compound  system  functional  remark  result
the reaction Ru(acac)2(CO)2* → Ru(acac)2(CO)* + CO* on Ru(0001) precovered with 5.0 O per nm²  1.59 nm² cell, acac: acetylacetonate  harmonic transition-state theory on rev-vdW-DF2  this method missed its lab check on clean surfaces' barriers; may be too fast, as any rise to the separated fragments isn't counted  log10 of the forward rate constant in s⁻¹ (200 °C) 9.5; log10 of the forward rate constant in s⁻¹ (300 °C) 10.0; log10 of the forward rate constant in s⁻¹ (400 °C) 10.4
the reaction Rh(CH2CHCH2)(CO)2* → Rh(CH2CHCH)(CO)2* + H* on Rh(211) precovered with 7.5 O per nm²  1.07 nm² cell  harmonic transition-state theory on optB88-vdW//rev-vdW-DF2  the same calculation in rev-vdW-DF2 missed its lab check on clean surfaces' barriers; the layer rearranges into a higher form than its reference, and a lower one may exist; may be too fast, as any rise to the separated fragments isn't counted  log10 of the forward rate constant in s⁻¹ (200 °C) 7.2; log10 of the forward rate constant in s⁻¹ (300 °C) 8.2; log10 of the forward rate constant in s⁻¹ (400 °C) 8.9; log10 of the reaction probability per collision from the gas (300 °C, if the layer doesn't block it) 0.0
ZrCl2_ads + H_ads → ZrCl_ads + HCl_ads on the Al-terminated D023-ZrAl3(110) surface  -  harmonic transition-state theory on r2SCAN+rVV10//rev-vdW-DF2  the same calculation in rev-vdW-DF2 missed its lab check on barriers; a lower minimum lies just before the saddle  log10 of the forward rate constant in s⁻¹ (200 °C, per site at unit coverages) -9.0; log10 of the forward rate constant in s⁻¹ (300 °C, per site at unit coverages) -5.0; log10 of the forward rate constant in s⁻¹ (400 °C, per site at unit coverages) -2.2
CH3N(C)CH(O)CHN(C)CH3(ads) → CH3N(C)CHCHO(ads) + CH3NC(ads) on Co(0001)  -  harmonic transition-state theory on r2SCAN+rVV10//rev-vdW-DF2  the same calculation in rev-vdW-DF2 missed its lab check on barriers  log10 of the forward rate constant in s⁻¹ (200 °C) 13.0; log10 of the forward rate constant in s⁻¹ (300 °C) 13.1; log10 of the forward rate constant in s⁻¹ (400 °C) 13.1; log10 of the backward rate constant in s⁻¹ (300 °C, per site at unit coverages) 5.4
cyclo[CCCHCHCH]* -> CHCHCCCH* on Co/Si-terminated CoSi2(110)  -  harmonic transition-state theory on rev-vdW-DF2  this method missed its lab check on barriers; the surface itself rearranges; the barrier may be far too high, as the path may not begin at the reactant's lowest pose  log10 of the forward rate constant in s⁻¹ (200 °C) -5.6; log10 of the forward rate constant in s⁻¹ (300 °C) -2.2; log10 of the forward rate constant in s⁻¹ (400 °C) 0.2; log10 of the backward rate constant in s⁻¹ (300 °C) 2.4
reaction Ru(acac)(CO)2* → Ru(acac)(CO)* + CO* on Al/Ru-terminated RuAl(110)  acac: acetylacetonate  harmonic transition-state theory on r2SCAN+rVV10//rev-vdW-DF2  the same calculation in rev-vdW-DF2 missed its lab check on barriers; the energy of spin polarization is rev-vdW-DF2's; the slab's lower magnetic state isn't used  log10 of the forward rate constant in s⁻¹ (200 °C) 9.7; log10 of the forward rate constant in s⁻¹ (300 °C) 10.1; log10 of the forward rate constant in s⁻¹ (400 °C) 10.4; log10 of the backward rate constant in s⁻¹ (300 °C, per site at unit coverages) 6.2
SiH2OC(CF3)(CHC(CF3)(O))* → hfac* + SiH2* on Ir(100)  hfac: hexafluoroacetylacetonate  harmonic transition-state theory on RPBE//rev-vdW-DF2  the saddle is mainly another motion than the bond's breaking; further bonds break past the saddle  log10 of the forward rate constant in s⁻¹ (200 °C) 9.5; log10 of the forward rate constant in s⁻¹ (300 °C) 10.1; log10 of the forward rate constant in s⁻¹ (400 °C) 10.6; log10 of the backward rate constant in s⁻¹ (300 °C, per site at unit coverages) 5.6
surface reaction HfNF2_ads → HfF2_ads + N_ads on HfN(100) terminated by both Hf and N atoms  -  harmonic transition-state theory on optB88-vdW//rev-vdW-DF2  the same calculation in rev-vdW-DF2 missed its lab check on barriers; the saddle has no imaginary mode on a rigid slab; a much lower path may exist  log10 of the forward rate constant in s⁻¹ (200 °C) -16.4; log10 of the forward rate constant in s⁻¹ (300 °C) -11.2; log10 of the forward rate constant in s⁻¹ (400 °C) -7.5; log10 of the backward rate constant in s⁻¹ (300 °C, per site at unit coverages) 7.5
Al(iPr-amd)Cl2* → AlCl2* + iPr-amd* over Al-terminated NiAl(100)  iPr-amd: N,N'-diisopropylacetamidinate  harmonic transition-state theory on optB88-vdW//rev-vdW-DF2  the same calculation in rev-vdW-DF2 missed its lab check on barriers; the barrier may be far too high, as the path may not begin at the reactant's lowest pose  log10 of the forward rate constant in s⁻¹ (200 °C) 7.6; log10 of the forward rate constant in s⁻¹ (300 °C) 8.7; log10 of the forward rate constant in s⁻¹ (400 °C) 9.4; log10 of the backward rate constant in s⁻¹ (300 °C, per site at unit coverages) 5.9; log10 of the reaction probability per collision from the gas (300 °C) 0.0
reaction Cu(acac)2* → Cu(acac)* + acac* on Al-terminated θ-CuAl2(001) precovered with 1.6 CH3CH(CH2)CH3 per nm²  1.83 nm² cell, acac: acetylacetonate  harmonic transition-state theory on r2SCAN+rVV10//rev-vdW-DF2  the same calculation in rev-vdW-DF2 missed its lab check on clean surfaces' barriers; the surface itself rearranges; a bond is so stretched that an adsorbate may be little more than its pieces; the layer rearranges into a lower form than its reference; an adsorbed state may be short-lived; it may split as it lands; counts from the reactant's rearranged layer; may be too fast, as any rise to the separated fragments isn't counted  log10 of the forward rate constant in s⁻¹ (200 °C) 12.1; log10 of the forward rate constant in s⁻¹ (300 °C) 12.2; log10 of the forward rate constant in s⁻¹ (400 °C) 12.2
CH2CN(ads) → CHCN(ads) + H(ads) on Al/Cu-terminated η2-CuAl(001) in the b < c < a axis setting  -  harmonic transition-state theory on RPBE//rev-vdW-DF2  -  log10 of the forward rate constant in s⁻¹ (200 °C) 0.5; log10 of the forward rate constant in s⁻¹ (300 °C) 2.7; log10 of the forward rate constant in s⁻¹ (400 °C) 4.2; log10 of the backward rate constant in s⁻¹ (300 °C, per site at unit coverages) 5.5
reaction MoH2(EtCp)2* → MoH2(cyclo[C(CHCH3)CHCHCHCH])(EtCp)* + H* on Mo(110) precovered with 9.1 NH per nm²  simulation cell of 1.75 nm² in the surface plane  harmonic transition-state theory on RPBE//rev-vdW-DF2  the layer rearranges into a higher form than its reference, and a lower one may exist; an adsorbate's ring lies on the surface, and has nearly left its metal; the layer has a lower arrangement that the search missed; may be too fast, as any rise to the separated fragments isn't counted; the reactant is unbound in this method, so this means little  log10 of the forward rate constant in s⁻¹ (200 °C) 5.7; log10 of the forward rate constant in s⁻¹ (300 °C) 6.9; log10 of the forward rate constant in s⁻¹ (400 °C) 7.7
elementary step AlHF* + * → AlH* + F* on Ni2Al3(10-11) with Al termination  -  harmonic transition-state theory on RPBE//rev-vdW-DF2  -  log10 of the forward rate constant in s⁻¹ (200 °C) 8.5; log10 of the forward rate constant in s⁻¹ (300 °C) 9.2; log10 of the forward rate constant in s⁻¹ (400 °C) 9.7; log10 of the backward rate constant in s⁻¹ (300 °C, per site at unit coverages) 8.4
elementary step *SiHBr3 → *SiHBr2 + *Br on the Si/Ti-terminated (131) facet of TiSi2 (C54 structure, a < b < c)  -  harmonic transition-state theory on RPBE//rev-vdW-DF2  it probably has a faster way to split; further bonds break past the saddle  log10 of the forward rate constant in s⁻¹ (200 °C) 12.3; log10 of the forward rate constant in s⁻¹ (300 °C) 12.4; log10 of the forward rate constant in s⁻¹ (400 °C) 12.5; log10 of the backward rate constant in s⁻¹ (300 °C, per site at unit coverages) -5.7; log10 of the reaction probability per collision from the gas (300 °C) -2.9